Calculations on Nb$_2$V$_5$W$_4$ (space group P$\bar{1}$) with DFT-r2SCAN yield an absorption cross section per unit volume of a small sphere in water from 400 to 700 nm of 11 μm²/μm³ and an absorption cross section per unit volume of a small sphere in water from 700 to 1350 nm of 4.4 μm²/μm³.